{"compound": "Br2CSe4", "space_group": "Pna2_1", "method": "HSE06+D3", "maximum distance from C to its first-shell neighbors [Å]": 1.849}
{"compound": "CN2OSe2", "space_group": "P2_12_12_1", "system": "under 4 GPa", "method": "r2SCAN+D3(BJ)", "maximum distance from C to its first-shell neighbors [Å]": 1.165, "ΔV/V_0 [%]": -16.52}
{"compound": "C7H10O5", "space_group": "P1", "system": "at 2 GPa", "method": "r2SCAN+D3(BJ)", "maximum distance from C to its first-shell neighbors [Å]": 1.496, "ΔV/V_0 [%]": -10.96}
{"compound": "CS2Sc4Se", "space_group": "P-1", "system": "biaxially strained by -1.2% in the (001) plane", "method": "DFT (r2SCAN)", "maximum distance from C to its first-shell neighbors [Å]": 2.384, "strain perpendicular to the (001) plane [%]": 0.785}
{"compound": "C24H16S2", "space_group": "P2_1/c", "system": "under 0.5 GPa", "method": "HSE06+D3", "maximum distance from C to its first-shell neighbors [Å]": 1.495, "ΔV/V_0 [%]": -4.063}
{"compound": "C5FeSe5", "space_group": "C2/c", "system": "biaxially strained by -1% in the (100) plane", "method": "r2SCAN+rVV10", "maximum distance from C to its first-shell neighbors [Å]": 1.786}
{"compound": "C9H3Cl2NO2S", "space_group": "C2/c", "system": "under 1.5 GPa", "method": "HSE06+D3", "maximum distance from C to its first-shell neighbors [Å]": 1.414, "ΔV/V_0 [%]": -10.21}
{"compound": "C6H4N2Se", "space_group": "P21/c", "method": "r2SCAN+D3(BJ)", "maximum distance from C to its first-shell neighbors [Å]": 1.389}